Computed values

[r²SCAN on r²SCAN+rVV10 geometries] a-GeSe, reaction Ge-Se + H2 → Ge-H + H-Se of one molecule with one Ge-Se bond, attack at the Ge of one GeSe3 unit, 2.52 Å bond taken as typical, leaving Se shared by 2 Ge with a bridging angle of 109° (remark: not checked against measurements; a learned potential made the glass; includes a lasting rearrangement of the glass): energy of the pre-reaction complex relative to the gas-phase molecule and the bare glass = 0.32 eV
[r²SCAN+rVV10 on rev-vdW-DF2 geometries] bare W(110) substrate, ordered monolayer of the phosphonic acid C11H23O3P (R-PO(OH)2 → RPO3H* + ½ H2, R = undec-10-enyl) (remark: this kind of calculation missed its lab check): surface coverage that minimizes the energy per molecule (out of 3.54, 4.04 and 4.72) = 4.72 molecules/nm²
[RPBE//r²SCAN+rVV10] fluorinated bixbyite In2O3(111), with 3.4 F per nm², reaction In* + 3 F* + 3 iPrOH(g) → In vacancy + In(OiPr)3(g) + 3 HF(g) at a top In atom (originally bonded to 3 O and 3 F), 1.78 nm² cell (remark: r2SCAN+rVV10 missed its lab check on which materials etch): net reaction energy per atom removed = 5.06 eV
[DFT-HSE06] anatase TiO2 in I41/amd, N on O's site next to Y on Ti's site, charge +1, spin 1/2, about Cs symmetry, nucleus: Y with 5 O at 2.12 to 2.26 Å and 1 N at 2.42 Å, part of the defect, 2.42 Å from the atom with the most spin (remark: the isotropic part lacks core polarization): ⁸⁹Y isotropic hyperfine coupling constant = 4.30 MHz, anisotropic ⁸⁹Y hyperfine parameter b (A∥ = a + 2b) = -0.55 MHz
[r²SCAN+rVV10] hexagonal La₂O₃(0001) hydroxylated to 10.0 OH/nm², reaction O-AlEt2* + H2O → O-AlEt(OH)* + C2H6 (co-reactant's ligand exchange; following O-H* + AlEt3 → O-AlEt2* + C2H6; the grafted Al is bonded to one O and one OH of the surface), 1.20 nm² slab cell (remark: the saddle covers only a later part of the step): q_Bader of the reacting Al atom at the TS = 2.50 e, q_Bader of the reacting C atom at the TS = -0.46 e
[RPBE on rescaled PBEsol geometries] TiN in Fm-3m, no. 225, open-type step running in the [11-2] direction on the (111) facet with titanium termination, unreconstructed single-layer step, (375) vicinal, 7.4 Å terraces, second-lowest-energy PBEsol edge termination at midway chemical potentials, least-coordinated atom Ti with 2 neighbours, stoichiometric (remark: such dipoles came out smaller than the few measured ones): step dipole per period along the edge (positive values lower the work function) = 1.027 D
[DFT-HSE06] rutile SnO2 in P42/mnm, F on O's site next to Ga on Sn's site, in its lowest form at each charge (remark: not checked against measurements): P_min (q = 0), lowest principal value of the elastic dipole tensor P_ij (P > 0 for expansion) = -9.3 eV, second-largest principal component of the elastic dipole tensor for charge state 0 (positive if the defect expands the lattice) = -6.5 eV, elastic dipole tensor, max. principal value (q = 0, > 0 for expansion) = 0.4 eV
[rev-vdW-DF2//r²SCAN+rVV10] SiH₂I₂/Si(100)-(2×1) with NH₂ and H on opposite ends of each dimer and every NH₂ on the same side of the row, 0.85 intact molecules per nm² (remark: not checked against measurements; at best metastable, as a reacted form is lower in r2SCAN+rVV10): E_ads (negative for stable adsorption) = -0.54 eV